When the (S_O–V_Zn) defect complex in ZnO (charge -1, spin 1/2, about Cs symmetry, nucleus: Zn with 3 O at 1.94 to 1.96 Å and 1 S at 2.31 Å, 2.31 Å from the atom with the most spin) is calculated with PBEsol on HSE06 geometries (remark: this charge is never the stable one), the C_Q(⁶⁷Zn) is 11.7 MHz and the ∫(ρ↑ − ρ↓) dV over the atom's Voronoi cell is 0.021 electrons. When a Zn_Y center in cubic Y₂O₃ (Ia-3) (charge +2, spin 3/2, on the Y site with 6 O at a mean 2.28 Å, about C3 symmetry, nucleus: Zn with 3 O at 1.94 Å, part of the defect, 2.91 Å from the atom with the most spin) is calculated with r2SCAN on HSE06 geometries (remark: a lower, rearranged state exists; the ground state is unsure), the C_Q(⁶⁷Zn) is 58.8 MHz and the ∫(ρ↑ − ρ↓) dV over the atom's Voronoi cell is -0.004 electrons. When the (Zn_Al–Zr_Al) defect complex in AlN (charge -1, spin 1/2, about Cs symmetry, nucleus: Zn with 4 N at 1.99 to 2.06 Å, part of the defect, 2.87 Å from the atom with the most spin) is calculated with DFT-HSE06 (remark: the sign means little, as η is near 1), the C_Q(⁶⁷Zn) is -13.8 MHz and the η_Q is 0.93. When the (Mg_Zn–W_In) defect complex in monoclinic InGaZnO₄ (P2/m) (Ga and Zn ordered in rows, charge +2, spin 1/2, on the In site with 6 O at a mean 2.19 Å, about C1 symmetry, nucleus: Zn with 4 O at 1.96 to 2.06 Å, 3.57 Å from the atom with the most spin) is calculated with r2SCAN on HSE06 geometries (remark: sensitive to the k-mesh), the C_Q(⁶⁷Zn) is 9.54 MHz and the ∫(ρ↑ − ρ↓) dV over the atom's Voronoi cell is 0.002 electrons. When the (N_O–Zn_Ga) defect complex in β-Ga₂O₃ (C2/m) (charge +2, spin 1, on the Ga site with 4 O at a mean 1.84 Å and the O site with 3 Ga at a mean 1.91 Å, about C1 symmetry, nucleus: Zn with 3 O at 1.85 to 1.91 Å and 1 N at 2.20 Å, part of the defect, 2.2 Å from the atom with the most spin) is calculated with DFT-HSE06 (remark: the ground state is unsure), the C_Q(⁶⁷Zn) is 53.5 MHz, the η_Q is 0.25, the ∫(ρ↑ − ρ↓) dV over the atom's Voronoi cell is 0.041 electrons, the N_s↑ − N_s↓ in the atom's PAW sphere is -0.002 electrons, the p contribution to the site's PAW-sphere spin magnetisation is 0.012 electrons and the d-projected spin magnetization within the atom's PAW sphere is 0.025 electrons. We ran DFT-HSE06 on the (Zn_Al–V_Al) defect complex in α-Al₂O₃ (charge -2, spin 1, about C1 symmetry, nucleus: Zn with 6 O at 1.93 to 2.20 Å, part of the defect, 3.75 Å from the atom with the most spin) and found that its C_Q(⁶⁷Zn) is 16.7 MHz, its η_Q is 0.11, its ∫(ρ↑ − ρ↓) dV over the atom's Voronoi cell is 0.021 electrons, its N_s↑ − N_s↓ in the atom's PAW sphere is -0.006 electrons, its p contribution to the site's PAW-sphere spin magnetisation is -0.005 electrons and its d-projected spin magnetization within the atom's PAW sphere is 0.031 electrons. When the (Zn_Ga–Zn_Ga) defect complex in GaP (charge -1, spin 1/2, about C2v symmetry, nucleus: Zn with 4 P at 2.35 to 2.39 Å, part of the defect, 2.39 Å from the atom with the most spin, mean of 2 alike) is calculated with DD-PBE0 on HSE06 geometries (remark: probably depends on the cell's size), the C_Q(⁶⁷Zn) is 9.62 MHz and the ∫(ρ↑ − ρ↓) dV over the atom's Voronoi cell is 0.031 electrons.